Computed values

[r²SCAN] BiCuBaSe3 in P-1, Cd replacing Cu (Cd_Cu), substitution level 1/6: unit-cell edge length a = 4.353 angstrom, b-axis lattice constant = 8.913 angstrom, c lattice constant = 9.270 angstrom, average distance from the impurity site to the 6 nearest atoms = 2.804 angstrom, ΔV_atom/V_atom = 2.791 %
[r2SCAN+D4] Bi3CuO6(110) in P2/m, film thickness 6.3 Å: E_surf = 0.5 J/m²
[HSEsol] TaLaGe(100) in P4/nmm, film thickness 6.1 Å: DOS near E_F (about ±0.2 eV) = 0.869 states/eV per atom
[GGA-PBEsol] Cd4ZnSe2S2Te in C2: volume = 27 Å3/atom
[WC] Pt3AuZn4 in P4/mmm, (110) surface, 10.1 Å film (remark: doubtful: it includes the strain energy of another functional's geometry): E_surf = 2.0 J/m²
[HISS] GaAuHf4N2 in P-6m2: DOS near E_F (about ±0.4 eV) = 0.244 states/eV per atom
[GGA-PBEsol] NiCoRu2 in P-6m2, neutral missing Co atom (v_Co), cell size N_atoms = 36: DOS near E_F (about ±0.4 eV) = 1.317 states/eV per atom, spin polarisation in the vicinity of the Fermi level = 4.13 %, total magnetic moment per cell = 5.342 μ_B, maximum site-projected spin moment = 0.873 μ_B
[r²SCAN] CdPb2SSe2 in Imm2: unit-cell edge length a = 4.169 angstrom, b-axis lattice constant = 6.017 angstrom, c lattice constant = 12.59 angstrom, calculated density = 7.537 g/cm3, ⟨d_NN⟩ = 2.884 angstrom, shortest interatomic distance = 2.742 angstrom
[GGA-PBEsol] SnGa2In(100) in P4/nmm, film thickness 9.8 Å: E_surf = 0.5 J/m²
[AM05] TaV3Fe4P4 in Pm: DOS near E_F (about ±0.4 eV) = 0.725 states/eV per atom
[r2SCAN+D3(BJ)] AlYI in C2/m: DOS near E_F (about ±0.4 eV) = 0.309 states/eV per atom
[rVV10] TiP2S6 in R3, sheet, 1 layer: cleavage energy = 0.3 J/m²